Calculated properties

Compound & Symmetry & Theory & Result & measured \\
\hline
Co2O3 (cobalt(III) oxide) & I41/amd, No. 141 & r²SCAN+U & shear modulus 77 GPa; Young's modulus 201 GPa & - \\
Hf4Si3As5 & Pmm2, No. 25 & r2SCAN & volume 17.8 Å³/atom & - \\
TiNb4Mo3Te(001) slab & P4/nmm, No. 129 & rev-vdW-DF2 & work function 4.06 eV & - \\
Rb2Sc2HfO6 & P63/mcm & r2SCAN & net moment 0.00 μB/atom & - \\
MgAlSi2Te6 & P312, No. 149 & r2SCAN & volume 31.0 Å³/atom & - \\
Ga5GeBiAs3 & Cm & r2SCAN & shear modulus 33 GPa; Young's modulus 85 GPa & - \\
zinc-blende aluminum arsenide & - & r²SCAN+rVV10 & density 3.72 g/cm³; energy above competing phases -608 meV/atom; cohesive energy 4.01 eV/atom & density 3.7 g/cm³ (zincblende, 298 K), cohesive energy 774 kJ/mol, or 4.01 eV per atom (zincblende, heat of atomization at 298 K, from thermochemical data) \\
ZrWTeO8 & P2 & r2SCAN & net moment 0.00 μB/atom & - \\
AcVO4 & I41/amd & r2SCAN & density 5.79 g/cm³; cohesive energy 6.55 eV/atom & - \\
9M-barium iridate & - & r2SCAN & mean surface energy of the equilibrium shape 0.85 J/m²; share of the equilibrium shape on its main form of face 33 %; flatness of the equilibrium shape 1.01; elongation of the equilibrium shape 1.33; sphericity of the equilibrium shape 0.89; formation energy of a 5 nm particle -1.714 eV per atom & - \\
orthorhombic platinum silicide(110) slab & Pnma, No. 62 & r2SCAN & surface energy 1.34 J/m2 & - \\
SiC (silicon carbide) & Pnma, No. 62 & HSE06 & theoretical band gap 3.23 eV & SiC (6H, P63mc): band gap 3.0 eV (300 K) \\
LiSc2Ti2N5 & P42/n, No. 86 & HSE06 & volume 10.1 Å³/atom & - \\
Ca9(O2)(OH)16 & C2/m & r2SCAN & energy of formation -2.00 eV/atom & - \\
NiCuH & P4/nmm, No. 129 & r2SCAN & shear modulus 69 GPa; Young's modulus 184 GPa & - \\
KYCd2S4 & R3m, No. 160 & r²SCAN+rVV10 & density 3.94 g/cm³; energy above competing phases 15 meV/atom; cohesive energy 4.01 eV/atom & - \\